Simulation summary

According to transition-state theory on ωB97M-V//r2SCAN+rVV10, tricarbonyl(2,3-dimethylbutadiene)ruthenium adsorbed on amorphous Al<sub>2</sub>O<sub>3</sub> with 7.2×10¹⁴ OH/cm² (surface cell area 1.11 nm²) (remark: not checked against measurements; one patch of a glass that a learned potential made; the slab has a lower form) has an Arrhenius desorption activation energy of the intact molecule at 250 °C of 0.89 eV, a log10 k<sub>des</sub> (k<sub>des</sub> in s⁻¹) for desorption of the intact molecule at 150 °C of 7.5, a log10 k<sub>des</sub> (k<sub>des</sub> in s⁻¹) for desorption of the intact molecule at 250 °C of 9.6, a log10 k<sub>des</sub> (k<sub>des</sub> in s⁻¹) for desorption of the intact molecule at 350 °C of 10.9 and a log10 k<sub>des</sub> (k<sub>des</sub> in s⁻¹) for desorption of the intact molecule at 450 °C of 11.9. According to HSE06 ΔSCF on r2SCAN+rVV10 geometries, an S atom (bonded to 2 H, and to Si of the surface) of intact adsorbed H2S on unpassivated silicon (100) in the p(2×2) tilted-dimer structure (at a coverage of 0.85/nm²) (remark: its lab check passed, but had no case like this; at best metastable, as a reacted form is lower) has a S 2p3/2 BE (vs. E<sub>vac</sub> of the adsorbate-free surface, one-point calibration to experiment) of 169.64 eV. At the a mean-field microkinetic model on optB88-vdW//rev-vdW-DF2 (worse than guessing on published processes) level, Mo deposition on the Mo(110) surface by thermal ALD with MoH2Cp2/O<sub>2</sub>/H<sub>2</sub> cycles (doses: 10 Pa for 2 s then 100 Pa for 10 s then 100 Pa for 10 s, with 5 s purges) (remark: this model missed its lab check; the model has no sink for the precursor's carbon, so any that stays limits growth; saturation is unsure, as dense layers rebuild the surface; self-limited growth) shows a net growth per cycle (GPC) of Mo at 400 °C of 1.5 atoms/nm². According to LDA, a SrTiO<sub>3</sub>/BaTiO<sub>3</sub> superlattice (perovskite structure, (111) orientation) (alternating 3 and 1 cation layers, stress-free, space group P1, pseudocubic axes with a ≤ b ≤ c) (remark: not checked against measurements; the cell is polar, so this may be a frozen ferroelectric's response; omits the quantum motion that keeps real SrTiO3 non-polar) has an ionic polarization calculated from formal charges of 8.4 μC/cm².